{"compound": "silicon monosulfide", "space_group": "Cmcm, #63", "method": "r2SCAN+D4", "calculated energy gap [eV]": 0.00}
{"compound": "Ca4Sn2O", "space_group": "I4_1/amd, #141", "method": "HSE06", "calculated energy gap [eV]": 0.00}
{"compound": "K2TlGdI6", "space_group": "C2, #5", "method": "r²SCAN", "D_calc [g/cm3]": 4.08, "decomposition energy (negative if stable) [meV atom⁻¹]": 10, "cohesive energy [eV per atom]": 3.01}
{"compound": "Ag3AsSe3", "space_group": "R3c, #161", "system": "(10-11) surface", "method": "r²SCAN", "γ_surf [J/m^2]": 0.20}